Computed values

compound	case	functional	remark	lowest resonant phonon-scattering frequency (sharp or broad, from the scattering phase shifts) [THz]
4H-SiC	Mn at an interstitial site, 4H polytype, charge +1	HSE06 (partly with r2SCAN force constants) + T-matrix	not checked against measurements; the defect's scattering is probably a little low; a charged defect's resonance can depend on the cell's size	9.9